Simulation summary

Within r²SCAN, Al-substituting Ni at the [001] symmetric tilt Σ5 (310) grain boundary in CsCl-type RuAl (1 solute atom per 0.84 nm²) (remark: not checked against measurements) is found to have a segregation energy at the most stable site, relative to a substitutional site in bulk RuAl (negative = favorable segregation) of -0.54 eV.